DFT results

At the r²SCAN+rVV10 level, BaAg2SnTe4 [I222] shows a mean Bader basin volume (Ag) of 24.2 Å³, a mean Bader basin volume (Ba) of 29.2 Å³, a mean Bader basin volume (Sn) of 23.7 Å³ and a mean Bader basin volume (Te) of 41.4 Å³.
At the r2SCAN level, Na5O6W [C2/m] shows a mean Bader basin volume (Na) of 8.0 Å³, a mean Bader basin volume (W) of 8.7 Å³ and a mean Bader basin volume (O) of 16.1 Å³.
At the r2SCAN level, BiCuS2 [Pm] shows a mean Bader basin volume (Bi) of 24.6 Å³, a mean Bader basin volume (Cu) of 14.0 Å³ and a mean Bader basin volume (S) of 25.4 Å³.
At the r²SCAN+rVV10 level, As4Eu3Ga2 [C2/c] shows a mean Bader basin volume (Eu) of 21.4 Å³, a mean Bader basin volume (Ga) of 16.4 Å³ and a mean Bader basin volume (As) of 32.5 Å³.
According to r²SCAN+rVV10, As2BaSi [C2/c] has a mean Bader basin volume (Ba) of 27.9 Å³, a mean Bader basin volume (Si) of 13.1 Å³ and a mean Bader basin volume (As) of 33.4 Å³.
At the r²SCAN+rVV10 level, CsGaBr4 (cesium tetrabromogallate) [Pnma] shows a mean Bader basin volume (Cs) of 40.3 Å³, a mean Bader basin volume (Ga) of 12.5 Å³ and a mean Bader basin volume (Br) of 41.6 Å³.
At the r²SCAN+U level, Cr2CsF11Sr2 [I4/mmm] shows a mean Bader basin volume (Cs) of 35.4 Å³, a mean Bader basin volume (Sr) of 16.5 Å³, a mean Bader basin volume (Cr) of 7.5 Å³ and a mean Bader basin volume (F) of 14.4 Å³.
At the r²SCAN+rVV10 level, Ca5PbSe6 [C2/m] shows a mean Bader basin volume (Ca) of 13.9 Å³, a mean Bader basin volume (Pb) of 24.6 Å³ and a mean Bader basin volume (Se) of 37.2 Å³.
According to r2SCAN, Ba2Pd3In5 [Ibam] has a mean Bader basin volume (Ba) of 27.6 Å³, a mean Bader basin volume (Pd) of 26.1 Å³ and a mean Bader basin volume (In) of 25.3 Å³.
According to r2SCAN, δ-zinc dicyanoaurate [C2/c] has a mean Bader basin volume (Zn) of 11.3 Å³, a mean Bader basin volume (Au) of 28.0 Å³, a mean Bader basin volume (C) of 11.7 Å³ and a mean Bader basin volume (N) of 20.7 Å³.
According to r2SCAN, HfNa2O7Si2 [P-1] has a mean Bader basin volume (Na) of 8.7 Å³, a mean Bader basin volume (Hf) of 9.9 Å³, a mean Bader basin volume (Si) of 2.8 Å³ and a mean Bader basin volume (O) of 16.4 Å³.
According to r2SCAN, CoIr3P4Y2 [P-4m2] has a mean Bader basin volume (Y) of 14.2 Å³, a mean Bader basin volume (Co) of 12.6 Å³, a mean Bader basin volume (Ir) of 19.2 Å³ and a mean Bader basin volume (P) of 14.8 Å³.
At the r2SCAN level, La3Cu3As4 [I-43d] shows a mean Bader basin volume (La) of 20.9 Å³, a mean Bader basin volume (Cu) of 14.3 Å³ and a mean Bader basin volume (As) of 26.2 Å³.
At the r²SCAN+rVV10 level, BaSrMgP2 [Cmc21] shows a mean Bader basin volume (Ba) of 28.6 Å³, a mean Bader basin volume (Sr) of 21.2 Å³, a mean Bader basin volume (Mg) of 7.1 Å³ and a mean Bader basin volume (P) of 42.2 Å³.
At the r²SCAN+rVV10 level, Br5K3Zn [I4/mcm] shows a mean Bader basin volume (K) of 21.8 Å³, a mean Bader basin volume (Zn) of 13.3 Å³ and a mean Bader basin volume (Br) of 40.1 Å³.
At the r²SCAN+rVV10 level, Cs2AgCaBr5 [Cmc21] shows a mean Bader basin volume (Cs) of 37.8 Å³, a mean Bader basin volume (Ag) of 25.5 Å³, a mean Bader basin volume (Ca) of 14.1 Å³ and a mean Bader basin volume (Br) of 41.0 Å³.
At the r2SCAN level, Ba3CdIrO6 [R-3c] shows a mean Bader basin volume (Ba) of 23.0 Å³, a mean Bader basin volume (Cd) of 16.5 Å³, a mean Bader basin volume (Ir) of 11.9 Å³ and a mean Bader basin volume (O) of 13.3 Å³.
At the r2SCAN level, GeNiRh [Pnma] shows a mean Bader basin volume (Ni) of 10.8 Å³, a mean Bader basin volume (Rh) of 15.5 Å³ and a mean Bader basin volume (Ge) of 12.1 Å³.
At the r²SCAN+rVV10 level, ClCuS2 [P2_1/c] shows a mean Bader basin volume (Cu) of 13.4 Å³, a mean Bader basin volume (S) of 22.1 Å³ and a mean Bader basin volume (Cl) of 27.9 Å³.
According to r2SCAN, Sn2O(CN2) [Pccn] has a mean Bader basin volume (Sn) of 25.3 Å³, a mean Bader basin volume (C) of 6.2 Å³, a mean Bader basin volume (O) of 13.3 Å³ and a mean Bader basin volume (N) of 16.2 Å³.
At the r2SCAN level, AtLiO6Ra2 [Fm-3m] shows a mean Bader basin volume (Li) of 3.5 Å³, a mean Bader basin volume (Ra) of 25.5 Å³, a mean Bader basin volume (At) of 10.9 Å³ and a mean Bader basin volume (O) of 14.7 Å³.
At the r²SCAN+U+rVV10 level, Cl8CuMn2Tl [P-3] shows a mean Bader basin volume (Tl) of 31.0 Å³, a mean Bader basin volume (Cu) of 9.5 Å³, a mean Bader basin volume (Mn) of 13.1 Å³ and a mean Bader basin volume (Cl) of 27.5 Å³.
According to r2SCAN, Mn2Pt9Ti [P4/mmm] has a mean Bader basin volume (Ti) of 8.6 Å³, a mean Bader basin volume (Mn) of 9.7 Å³ and a mean Bader basin volume (Pt) of 16.9 Å³.
At the r²SCAN+rVV10 level, CdI8Na3Rb3 [R-3m] shows a mean Bader basin volume (Rb) of 29.8 Å³, a mean Bader basin volume (Na) of 10.4 Å³, a mean Bader basin volume (Cd) of 19.4 Å³ and a mean Bader basin volume (I) of 55.5 Å³.